Calculated properties

Within the study of adsorption in HSE06+D4 (starting from r²SCAN+rVV10's structures), the (100) surface of CdCoS2 (space group Pna21) (slab: large) is found to have a CO adsorption energy (HSE06+D4) of -0.86 eV.

Within the study of adsorption in HSE06+D4 (starting from r²SCAN's structures), the (100) surface plane of monoclinic BiCuO2 (space group No. 11) (slab: large) is found to have a CO adsorption energy (HSE06+D4) of -1.06 eV.